Simulation summary

Cu₂GaAlTe₄ (space group I-4, No. 82), (001) slab, outermost layer Cu (out of CuGa), subsurface 2 Te, from the bulk band edges by r2SCAN+rVV10 -> electron affinity 4.70 eV